First-principles data

Crystal	Symmetry	Case	Method	Result	experiment
Ti4Rh7Ge6	Im-3m	-	isotropic Eliashberg theory in r2SCAN	r2SCAN superconducting transition temperature from isotropic Eliashberg theory including any spin-orbit correction 0.0 K	-
Pr10Sb3Te3	P-62m	-	r2SCAN	bulk resistivity at room temperature 41.8 uOhm cm	-
AsSeS	P2_1/c	element: S	BSE on r2SCAN	BSE depth of the lowest-energy S K-edge XAS peak below the CBM 0.1 eV; linear dichroism in S K-edge XAS 0.27 Mb	-
PN5S3F2	R3m	-	r2SCAN+rVV10	mass density 2.29 g/cc; decomposition energy ΔEd (compound minus competing phases) 510 meV atom⁻¹; cohesion energy 3.72 eV per atom	-
layered perovskite TiSr2O4	-	-	r2SCAN	direction-averaged CLTE at 300 K (full QHA with r2SCAN) 11.8 ppm/K; proportion of the positive part of the thermal expansion coefficient α at 300 K cancelled by phonons with Grüneisen parameter γ < 0, from the r2SCAN functional 0.00 %	linear thermal expansion coefficient 12.25 10⁻⁶/K (K2NiF4 type, along a, 298 to 1273 K)
AlTe	P6_3/mmc	-	r2SCAN's bands fitted to HSE06's (with spin-orbit coupling)	SOC-included HSE06 gap of the input bands 1.03 eV	-
ZrSeS	P2_1/m	wavelength: 780, thickness: 2000, diameter: 20, bias: 3, gap: HSE06, bands: semilocal	AMSET (on r2SCAN's bands)	μe in the photodiode 28.7 cm²/(V s); μh (photodiode) 22.7 cm²/(V s)	-
AlZn2AgS4	I-42m	-	Boltzmann equation in r2SCAN	off-diagonal fraction κOD/κL at 300 K (BTE, r2SCAN) 2.32 %; lattice thermal conductivity anisotropy ratio κ_max/κ_min at 300 K (BTE, r2SCAN) 1.34; smallest principal value of the lattice thermal conductivity tensor at 300 K from the Boltzmann transport equation with r²SCAN 3.49 W/m-K; mean phonon Γ/ω at 300 K (r2SCAN BTE) 2.02 %; average lattice thermal conductivity at 300 K (r2SCAN) 4.3 W/m-K	-